DFT results

Formula  Symmetry  Case  Method  Remark  Result
Y_Hf–V_O complex at the 180° (010) domain wall in orthorhombic Pca2_1 HfO2  -  tetragonal order retained and polar layers in registry across the DW, defect charge +1, sites (0, 0, 0) and (0.25, -0.25, -0.25) of the nonpolar reference cell, O site coordination 3, 1 pair/53 Å² of DW, DW propagation by intra-tetrahedral O displacement  r2SCAN+rVV10  not checked against measurements  barrier for the same area of wall without the defect 0.264 eV
decomposition of surface-bound CH2C(O)CHCC(C)CC to surface-bound CHC(O)CHCC(C)CC and hydrogen adatom on Ru(10-11)  -  -  RPBE//rev-vdW-DF2  -  activation barrier from the adsorbed reactant 0.62 eV
dissociative (e,2e) reaction of gas-phase ReO2Cl leading to neutral ReOCl and the O⁺ ion  -  -  ωB97M-V//ωB97X-D3(BJ)  not checked against measurements  thermochemical threshold energy at 0 K 20.38 eV
Li2AgAl intermetallic  #216  -  HSE  not checked against measurements  ballistic conductance per area (across the (001) plane) 0.852 ×10¹⁵ S/m²; ballistic conductance per area (across the (110) plane) 0.830 ×10¹⁵ S/m²; ballistic conductance per area (across the (111) plane) 0.859 ×10¹⁵ S/m²; ballistic conductance per area (mean over all planes) 0.847 ×10¹⁵ S/m²
AlClI3* dissociation to AlClI2* + I* on the NiAl(110) surface exposing both Al and Ni  -  -  harmonic transition-state theory on optB88-vdW//rev-vdW-DF2  the same calculation in rev-vdW-DF2 missed its lab check on barriers; a pose with a barely broken bond is lower; the saddle has no imaginary mode on a rigid slab  log10 of the backward rate constant in s⁻¹ (300 °C, per site at unit coverages) 11.2
Cr adatom defect in free-standing monolayer WS2 (2H phase)  -  -  HSE  such sites, shapes and spins missed their lab check  net spin moment (charge +1) 5 μB; distance from the Cr atom to its nearest neighbour, S (charge +1) 2.48 Å; height of the Cr atom above the sheet's outer atomic plane (charge +1) 1.63 Å; Bader charge of the Cr atom (charge +1) 0.89 e; net spin moment (charge 0) 6 μB; distance from the Cr atom to its nearest neighbour, S (charge 0) 2.59 Å
low-density amorphous InGaZnO4 (5.24 g/cm³)  -  O atom (bonded to 1 In and 2 Ga; 2.59 Å from the defect) at interstitial H (charge -1; as H on metal; nearest metals In at 1.7 Å, Ga at 2.7 Å, Zn at 3.0 Å, Zn at 3.3 Å and Ga at 3.5 Å)  r²SCAN  not checked against measurements; a learned potential made the glass; usually not the lowest form at this charge; without the cell's charged background, about 0.2 eV higher per unit of positive charge; with the core hole its sign may differ  initial-state O 1s binding-energy shift (relative to its element's mean in the defect-free film) -0.09 eV; initial-state O 1s binding-energy shift (relative to the same atom without the defect) -0.03 eV
hydroxylated α-Al2O3(0001) with 15.3 bridging OH/nm²  -  reaction O-H* + ZrCp(NMe2)3 → O-Zr(C5H5)(NMe2)2* + HNMe2 (first ligand exchange), surface cell area 1.37 nm²  transition-state theory on r2SCAN+rVV10  this method missed its lab check on barriers  log10 of the rate constant of crossing the barrier in s⁻¹ (from the adsorbed state, 100 °C) -0.6; log10 of the rate constant of crossing the barrier in s⁻¹ (from the adsorbed state, 200 °C) 2.2; log10 of the rate constant of crossing the barrier in s⁻¹ (from the adsorbed state, 300 °C) 4.1; log10 of the rate constant of crossing the barrier in s⁻¹ (from the adsorbed state, 400 °C) 5.4
reaction Ir(acac)(CO)2* → Ir(acac)(CO)* + CO* on Ir(111) precovered with 1.2 acac per nm²  -  1.61 nm² cell, acac: acetylacetonate  harmonic transition-state theory on rev-vdW-DF2  this method missed its lab check on clean surfaces' barriers; may be too fast, as any rise to the separated fragments isn't counted  log10 of the forward rate constant in s⁻¹ (200 °C) 8.2; log10 of the forward rate constant in s⁻¹ (300 °C) 9.2; log10 of the forward rate constant in s⁻¹ (400 °C) 9.9; log10 of the reaction probability per collision from the gas (300 °C, if the layer doesn't block it) 0.0
gas-phase reaction Hf(N(CH3)2)3Cp + Si(NH2)4 → Hf(NHSi(NH2)3)(N(CH3)2)2Cp + HN(CH3)2  -  second reactant: a molecular model of an amino group; surface modeled: silicon nitride  ωB97X-D3(BJ)  another of the model's groups binds in the highest saddle, which may lie too low  activation entropy at 298 K and 1 bar (from separated reactants, singlet path) -229.3 J/(mol K); zero-point contribution to the activation enthalpy (from separated reactants, singlet path) 2.0 kJ/mol
freestanding HfO2 membrane with (111) faces and 5 cation layers, derived from the polar oIII polymorph (Pca2_1)  -  polar axis along c, 5 H2O adsorbed on each surface per 45 Å² cell  r2SCAN+rVV10  not checked against measurements  effective coordination number in cation layer 1 (counted from the polarization's positive face) 6.4; effective coordination number in cation layer 2 (counted from the polarization's positive face) 6.5; effective coordination number in cation layer 3 (counted from the polarization's positive face) 6.6; effective coordination number in cation layer 4 (counted from the polarization's positive face) 6.6; effective coordination number in cation layer 5 (counted from the polarization's positive face) 6.6
the Σ51 (117)[1-10] symmetric tilt grain boundary in CsCl-type RuAl  -  -  LDA + Landauer transport  the same calculation in r2SCAN missed its lab check on pure metals' clean boundaries; its magnetic state is unsure  specific resistance 0.591 fΩ m²; mean electron reflection probability 43.3 %; Landauer conductance per area 0.7327 ×10¹⁵ S/m²